Compound & Space group & Method & Mean atomic volume [Å^3/atom] \\
\hline
Co₅PdAl₆ & Cmmm, No. 65 & DFT (PBEsol) & 12 \\